Computed values

* (101)-oriented alpha-cristobalite SiO$_{2}$ with 4.9 Q3 Si-OH surface sites per nm², band of the Si-O stretch of OH bonded to Si and Zn (one mode per cell) at the reacting site before the step Zn-O-H* + HfCl4 → Zn-O-HfCl3* + HCl (earlier: ZnMe2 binds at O-H and loses Me as CH4, then H2O replaces the grafted group's Me with OH, releasing CH4), A$_{cell}$ = 1.6 nm²: rev-vdW-DF2 average length of the stretching bonds 1.672 angstrom